crystal  space group  functional  result
BaNiC2  Amm2  r²SCAN  second-order elastic constant C11 157 GPa; second-order elastic constant C12 44.8 GPa; second-order elastic constant C13 53.5 GPa; second-order elastic constant C22 214 GPa; second-order elastic constant C23 60.9 GPa; second-order elastic constant C33 174 GPa
VPd9Sn2  P4/mmm  r²SCAN  mean atoms-in-molecules (AIM) basin volume for V 10.3 Å³; mean atoms-in-molecules (AIM) basin volume for Pd 16.1 Å³; mean atoms-in-molecules (AIM) basin volume for Sn 15.4 Å³
CH6Cl3HgN  P32  r²SCAN+rVV10  hull distance 37 meV atom⁻¹; E_coh per atom 3.18 eV/atom; ρ 3.39 g/cm^3; formation energy with SOC -0.580 eV/atom
Na3RuH7  P42/mnm  r²SCAN shifted to the HSE06 gap  n∞ 1.80; optical dielectric constant 3.25; index of refraction at 589 nm 1.85; Δn (long-wavelength limit) 0.015; optical anisotropy Δn (589 nm) 0.012; reciprocal dispersive power 28
ZrCu4Ge2  P42/mnm  r²SCAN  magnitude of e²qQ/h at the Cu site 4.89 MHz; highest zero-field quadrupole resonance frequency of the Cu nuclei 2.77 MHz; Ge-site Vzz 5.08 ×10²¹ V/m²; asymmetry parameter η of the Ge EFG tensor 0.56; magnitude of e²qQ/h at the Ge site 24.1 MHz; highest zero-field quadrupole resonance frequency of the Ge nuclei 3.91 MHz
MgVF6  C2  r²SCAN+U  magnetic moment 0.12 μB/atom
Mo3Se2S4  P3m1  r²SCAN+rVV10  CBM effective mass 0.66 m_0
Ga7Sn  I4/mmm  r²SCAN  interband contribution to ε2 at 0.5 eV 67; interband contribution to ε2 at 0.75 eV 64; interband contribution to ε2 at 1 eV 67; interband contribution to ε2 at 1.25 eV 50; interband contribution to ε2 at 1.5 eV 46; interband contribution to ε2 at 2 eV 20
Cu3AmTe3  R-3  r²SCAN  Cu local moment -0.06 μB; Am local moment 6.40 μB; Te local moment -0.07 μB
MgMnB4  Cmmm  r²SCAN  mean atoms-in-molecules (AIM) charge on Mg 1.72 e; mean atoms-in-molecules (AIM) charge on Mn 0.72 e; mean atoms-in-molecules (AIM) charge on B -0.61 e
LiTlTe2  I-42d  r²SCAN+rVV10  m* of holes parallel to the (001) plane 0.68 m_0; effective hole mass along the crystallographic c axis 0.70 m_0
Y2Ni3AgSi4  P-4m2  r²SCAN  450 nm reflectance 45 %; 550 nm reflectance 44 %; 633 nm reflectance 48 %; 650 nm reflectance 49 %
C3H13CaO11P  P21  r²SCAN+rVV10  second-order elastic constant C11 61.8 GPa; second-order elastic constant C12 20.7 GPa; second-order elastic constant C13 23.4 GPa; second-order elastic constant C22 48.2 GPa; second-order elastic constant C23 26.2 GPa; second-order elastic constant C33 45.4 GPa
Y3CuGa3Sn2  P-62m  r²SCAN  Y-site Vzz 1.88 ×10²¹ V/m²; asymmetry parameter η of the Y EFG tensor 0.44; Cu-site Vzz -2.49 ×10²¹ V/m²; asymmetry parameter η of the Cu EFG tensor 0.00; magnitude of e²qQ/h at the Cu site 13.2 MHz; highest zero-field quadrupole resonance frequency of the Cu nuclei 6.62 MHz
Pu3I7Cl  P3m1  r²SCAN+rVV10  Cl-site Vzz -2.30 ×10²¹ V/m²; asymmetry parameter η of the Cl EFG tensor 0.29; magnitude of e²qQ/h at the Cl site 4.54 MHz; highest zero-field quadrupole resonance frequency of the Cl nuclei 2.30 MHz
Zr3O2  R-3c  r²SCAN  per-atom electron population of the occupied Zr(4d) states 2.8; occupied Zr 4d band center relative to the Fermi level -2.58 eV; per-atom electron population of the occupied O(2p) states 4.8; occupied O 2p band center relative to the Fermi level -7.17 eV
La2TiPt4Ga3  P-4m2  r²SCAN  magnetic moment 0.00 μB/atom
GdIrH6  R-3m  r²SCAN  computed energy band gap 2.16 eV
β-NaOH·4H2O  -  r²SCAN + spin-orbit coupling  r2SCAN band gap with spin-orbit coupling 5.31 eV
Co2MnAl  P4/mmm  r²SCAN  unscreened Drude plasma frequency ħω_p 3.37 eV; lowest principal unscreened plasma frequency 3.27 eV; first (lowest) plasmon energy 17.90 eV; fraction of incident sunlight absorbed by an opaque specimen 48 %; luminous transmittance of a 10 nm thick film 24 %; spectral width of the hyperbolic regime 0.00 eV
stibiopalladinite (Pd5Sb2)  -  r²SCAN  interband contribution to ε2 at 0.5 eV 140; interband contribution to ε2 at 0.75 eV 60; interband contribution to ε2 at 1 eV 41; interband contribution to ε2 at 1.25 eV 32; interband contribution to ε2 at 1.5 eV 24; interband contribution to ε2 at 2 eV 17
La3Pt3Ge  C2/m  r²SCAN  plasma energy 2.67 eV; RMS Fermi velocity 2.98 ×10⁵ m/s; bulk resistivity × electron mean free path 22.1 ×10⁻¹⁶ Ω m²; minimum plasma frequency 2.22 eV; highest plasma frequency ωp in any direction 2.96 eV; resistivity–mean free path product along the best axis 17.7 ×10⁻¹⁶ Ω m²
tetragonal TlInSe2  I4/mcm  r²SCAN+rVV10  compression modulus 32 GPa
Nb2VO6  P42/mnm  r²SCAN+U  CBM effective mass 2.30 m_0